r2SCAN+rVV10 gives Li₆MgGa₂ intermetallic in P3̄m1, no. 164 a shear elastic modulus of 20 GPa and a Young's modulus of 49 GPa.
r2SCAN+rVV10 gives Y3ScO6 in R-3 a shear elastic modulus of 68 GPa and a Young's modulus of 178 GPa.
r2SCAN+rVV10 predicts that Y₂MgSe₄ (yttrium magnesium selenide) in Fd3̄m, no. 227 has a shear elastic modulus of 21 GPa and a Young's modulus of 56 GPa.
r2SCAN+rVV10 predicts that ZrIrSi (zirconium iridium silicide) in Pnma, no. 62 has a shear elastic modulus of 123 GPa and a Young's modulus of 311 GPa.